Simulation summary

With r²SCAN ΔSCF on r²SCAN+rVV10 geometries, we obtain for a C atom (in C2H6GaO; bonded to 3 H and C) of the adsorbed product of the step O-GaEt2* + H2O → O-GaEt(OH)* + C2H6 (earlier: GaEt3 binds at O-H and loses Et as C2H6) on α-cristobalite SiO2(101) with 4.9 single silanols per nm² (coverage 0.61 per nm²) (remark: its lab check passed, but had no case like this; the product may have lower forms) an EB(C 1s) (adsorbate-free surface E_vac = 0, calibrated to one experimental line) of 290.24 eV.